First-principles data

Formula  Space group  Case  Method  Remark  Result  experimental value
tetragonal Ba2MnGe2O7(201) surface  P-421m  -  r2SCAN meta-GGA  -  specific surface energy 0.9 J/m²  -
monoclinic Cu2HgSnSeS3  Cm  -  the study of doping limits (r²SCAN+rVV10, against HSE06's band edges)  -  CBM energy minus n-type Fermi-level pinning energy -0.014 eV; p-type doping limit above the VBM 0.14 eV  -
half-Heusler NbCoSn  -  -  r2SCAN meta-GGA  -  shear modulus of elasticity 86 GPa; elastic modulus 220 GPa  -
tetragonal Zr3Si(510) surface  P42/n  -  r²SCAN+rVV10  -  specific surface energy 2.1 J/m²  -
tetragonal Ga2SiS  I-42d  Si(S)  r²SCAN, against HSE06's band edges  -  donor level below the CBM 1.86 eV; acceptor level above the VBM 0.26 eV; deepest defect transition level, from the nearer of the VBM and CBM 0.93 eV  -
double perovskite La2MgSnO6  -  -  HSE06 hybrid DFT  -  calculated smallest direct gap 6.12 eV  -
hexagonal HfB2(10-11) surface  -  -  r2SCAN meta-GGA  -  ΔE_ads of undissociated N2 at the r²SCAN level -0.59 eV  -
monoclinic MoPt15B16  Cm  -  r2SCAN meta-GGA  -  magnetization M 0.0 Bohr magnetons per atom  -
tetragonal Mn6ZnGaN2(100) surface  P4/mmm  -  r2SCAN meta-GGA  -  specific surface energy 1.2 J/m²  -
rhombohedral La2MgVO6  R-3  -  HSE06 hybrid DFT  -  calculated bandgap energy 2.8 eV  -
trigonal CrTeCl  P3m1  -  HSE06 hybrid DFT  -  calculated bandgap energy 0.8 eV  -
rhombohedral YNi6Ge4(10-14) surface  R-3m  -  r2SCAN meta-GGA  -  specific surface energy 1.1 J/m²  -
tetragonal BeCdGe2P4  I-4  -  r2SCAN meta-GGA  -  atomic volume 20 Å3/atom  -
D019 Mn3Ga  -  -  r2SCAN meta-GGA  -  shear modulus of elasticity 61 GPa; elastic modulus 148 GPa  -
BaSi2O2N2  Pbcn  -  PBEsol, at the ground state's structure  -  estimated EC − E_5d(Ce³⁺) 0.79 eV  -
Ba3Rh4Zn4  I-43m  (110) surface  r2SCAN meta-GGA  on (110), next to Ba, Rh and Zn  r2SCAN energy of H2 fragments coadsorbed on neighboring sites -1.25 eV  -
Ag2MoBr6  R-3  -  HSE06 hybrid DFT  -  calculated bandgap energy 0.3 eV  -
monoclinic Sr4Cu2O7(100) surface  P21/c  -  r2SCAN meta-GGA  -  energy of adsorption Ead of H bound to an anion -1.34 eV  -
tetragonal Ga2SiTe  I-42d  -  HSE06's gap, shifted by Allen-Heine-Cardona theory (r²SCAN) and a learned potential's expansion (of a structure that only it relaxed)  -  band gap at 300 K using r2SCAN phonons 1.31 eV  -
CeNi  Cmcm  -  r2SCAN meta-GGA  -  magnetization M 0.4 Bohr magnetons per atom  -
orthorhombic FeSn4  Cmme  -  r2SCAN meta-GGA  -  crystallographic density Dx 7.04 g/cm3; energy above the convex hull of competing phases 242 meV atom⁻¹; cohesive energy of the solid 3.30 eV per atom; DOS at the Fermi level 0.54 per eV per atom  -
hexagonal Ti3SiN2  P63/mmc  P(i)  r2SCAN meta-GGA  -  binding energy (BE) of one additional P atom -2.06 eV; effective volume of one added phosphorus atom 11.6 Å^3; net spin moment change of the simulation cell after inserting one phosphorus atom 0.00 μ_B  -
tetragonal SiO2  I-42d  C(i)  r2SCAN meta-GGA  with one O atom pushed out of its site, with the framework broken  binding energy (BE) of one additional C atom -4.55 eV  -
Zn8Se7S  F-43m  Li on Zn's site  the study of a defect (r²SCAN, against HSE06's band edges)  -  defect formation energy for a midgap Fermi level, minimized over the allowed atomic chemical potentials -0.12 eV; ΔHf of the defect at EF = E_VBM + Eg/2 on its energetically preferred site, in its most favorable growth limit -0.12 eV  -
tetragonal Tl2ZnSiTe4  I-42m  -  r²SCAN+rVV10  -  shear modulus of elasticity 16 GPa; elastic modulus 40 GPa  -
tetragonal LaZnSbO  P4/nmm  -  r2SCAN meta-GGA  -  ΔEf -1.9 eV per atom  -
monoclinic Ag5Au4Zn2  P2/m  -  r2SCAN meta-GGA  -  shear modulus of elasticity 28 GPa; elastic modulus 76 GPa  -
tetragonal Zr3Al2  P42/mnm  -  r2SCAN meta-GGA  -  crystallographic density Dx 5.31 g/cm3; energy above the convex hull of competing phases 37 meV atom⁻¹; cohesive energy of the solid 5.29 eV per atom; DOS at the Fermi level 0.96 per eV per atom  density 5.34 g/cm³ (X-ray density)
tetragonal Sr16Y7AlTa8O48  I4/m  -  HSE06 hybrid DFT  -  calculated band gap with SOC 5.28 eV  -
orthorhombic YNi4Si  Cmmm  -  r2SCAN meta-GGA  -  magnetization M 0.0 Bohr magnetons per atom  -
orthorhombic NeV8C6  Immm  no spin  r2SCAN meta-GGA  -  crystallographic density Dx 5.51 g/cm3; cohesive energy of the solid 5.69 eV per atom; DOS at the Fermi level 0.523 per eV per atom  -
orthorhombic YAu3Zn2  Pnma  -  r2SCAN meta-GGA  -  ΔEf -0.5 eV per atom  -